Computed values

crystal & space group & system & functional & remark & result \\
\hline
rhombohedral Pd4Ag (0001) surface & R-3m & - & r2SCAN & - & specific surface energy 1.30 J m-2 \\
IrVO5 & C2/c & neutral V vacancy, V-rich & r2SCAN+U & - & defect formation enthalpy ΔHf 9.92 eV \\
orthorhombic MoPt2 (0 1 3) surface & Immm & - & RPBE & - & specific surface energy 2.00 J m-2 \\
tetragonal MgCdSe2 & P-4m2 & cadmium-site copper & r2SCAN+rVV10, against HSE06's band edges & - & EA − EV 1.65 eV; ionisation energy of the defect's deepest level with respect to the closer band edge 0.85 eV; defect emission peak energy 0.64 eV; classical capture barrier height in the configuration coordinate diagram 0.49 eV \\
rhombohedral GaAl4Sb5 (11-20) surface & R3m & - & r2SCAN & - & specific surface energy 0.63 J m-2 \\
triclinic LiGeSbTe3 (0 1 0) surface & P1 & - & r2SCAN+rVV10 & - & specific surface energy 0.40 J m-2 \\
tetragonal SrMg8Hg16Cd7S32 & I-42m & - & HSEsol & - & net spin moment 0.00 μB/atom \\
Nb8Rh & R-3 & - & r2SCAN & - & volume per atom 17.4 Å³/atom \\
tetragonal Ti3Te2 (0 0 1) surface & I4/mmm & - & r2SCAN+rVV10 & - & specific surface energy 0.23 J m-2 \\
Hg3BeS4 & I-42m & (102) surface & r2SCAN & on (102), next to Hg and S & ΔE‡_diss from H2(g) (r²SCAN) 0.876 eV; ETS(H2 dissociation, r²SCAN) 0.88 eV; E_ads(dissociated H2, adjacent fragments, r2SCAN) 0.04 eV \\
monoclinic zinc diazide (Zn(N3)2) & P21/c & nitrogen-site carbon & the study of a defect (r2SCAN+rVV10, against HSE06's band edges) & - & ΔHf of the defect at EF = E_VBM + Eg/2 in its most favorable growth limit 0.16 eV \\
YSGG (yttrium scandium gallium garnet) & - & - & r2SCAN & - & volume per atom 12.2 Å³/atom \\